| formula | symmetry | system | method | remark | result |
|---|---|---|---|---|---|
| PdCo2AuIn6 | Pm | - | PBEsol | - | D(E) averaged from about 0.4 eV below to about 0.4 eV above E$_{F}$ 0.544 states/eV per atom |
| CoWP$_{2}$ | P6$_{3}$/mmc | - | r²SCAN-L | - | D(E) averaged from about 0.4 eV below to about 0.4 eV above E$_{F}$ 0.411 states/eV per atom |
| zincblende manganese monoselenide | F-43m | - | PBEsol | - | D(E) averaged from about 0.4 eV below to about 0.4 eV above E$_{F}$ 0.521 states/eV per atom; spin polarisation near the Fermi level -50.16 %; G$_{VRH}$ 11.88 GPa; VRH Young's modulus 32.44 GPa; elastic stiffness constant C$_{11}$ 49.14 GPa; elastic stiffness constant C$_{12}$ 35.42 GPa |
| ordered AgGa$_{0.5}$Al$_{0.5}$O$_{2}$ | I-4 | - | HSE06 | - | electron effective mass m* 0.32 m0 |
| (001) Sr$_{2}$Pt$_{2}$Al$_{3}$ surface | C2/m | 6.5 Å film | PBEsol | doubtful | D(E) averaged from about 0.2 eV below to about 0.2 eV above E$_{F}$ 0.825 states/eV per atom |
| CuInGa$_{3}$ | P2$_{1}$/m | - | r2SCAN | - | shortest interatomic contact 2.480 Å |
| Cs$_{2}$SrMgBi$_{2}$ | P-4m2 | neutral Sr on the Cs site, 24-atom cell | r2SCAN | doubtful | net spin magnetisation per cell 0.111 μB; largest single-site spin moment (m$_{max}$) 0.022 μB |
| Ga$_{4}$NP$_{2}$As | P3m1 | neutral missing As atom, 32-atom cell | r²SCAN+D3(BJ)-ATM | - | D(E) averaged from about 0.4 eV below to about 0.4 eV above E$_{F}$ 0.094 states/eV per atom |
| Sc$_{2}$SbAsS$_{6}$ | Pm | - | HSE06+D3(BJ) | - | ΔE$_{f}$ -1.3 eV per atom |
| Cd$_{3}$SSe$_{2}$ | P31m | As incorporated on the Se sublattice (site 2 of 2), 1 in 12 | PBEsol | - | substitution energy 2.1 eV |
| Mg$_{3}$Y$_{3}$PtGa$_{2}$ | P31m | - | LDA | - | D(E) averaged from about 0.4 eV below to about 0.4 eV above E$_{F}$ 0.742 states/eV per atom |
| (110) Fe$_{4}$Pt$_{3}$Ni surface | P4/mmm | 9.4 Å film | EAM (force field) | - | surface energy γ 2.5 J m⁻² |
| calcium indium oxide | Cmcm | - | PBEsol | - | ΔE$_{f}$ -2.1 eV per atom |
| (10-11) TaNiSi surface | R-3m | 9.9 Å film | r2SCAN | - | nearest-neighbor distance averaged over all atoms 2.370 Å; geometric slab thickness excluding atomic radii 8.850 Å; shortest interatomic contact 2.315 Å |
| Mg$_{2}$AgGaSe$_{4}$ | I-42m | - | HSE06 | - | direction-averaged hole mass m$_{h}$ (harmonic mean) 0.580 m0; G$_{VRH}$ 18.09 GPa; VRH Young's modulus 48.56 GPa; elastic stiffness constant C$_{11}$ 67.91 GPa; elastic stiffness constant C$_{12}$ 44.41 GPa; elastic stiffness constant C$_{13}$ 43.84 GPa |
| Rb$_{2}$PdH$_{2}$ | I4/mmm | - | LDA | - | atomic volume 21 A^3/atom |